DFT-r2SCAN gives Ca2B8O13(OH)2 (P-1, No. 2) a ratio of bulk to shear moduli (K/G) of 1.71, a longitudinal sound velocity of 6.52 km/s, a v_t of 3.74 km/s, a mean sound speed of 4.16 km/s, a characteristic Debye temperature Θ of 579 K and an amorphous limit of the lattice thermal conductivity of 1.7 W m-1 K-1.
r2SCAN+rVV10 predicts that ordered Na0.8Li0.2Br (C2/m, No. 12) has a formation enthalpy of -1.8 eV atom⁻¹.
DFT-HSE06 gives CoTiTaO6 (P42nm) a calculated direct gap E_g^dir of 2.79 eV and a calculated band gap in the presence of spin-orbit coupling of 2.79 eV.
DFT-r2SCAN predicts that CuSeF (Pmn2_1, No. 31) has a lightness (L*) of 74, an a* value of 6, a color parameter b* of -6 and a colour coordinate C* (CIELAB) of 9.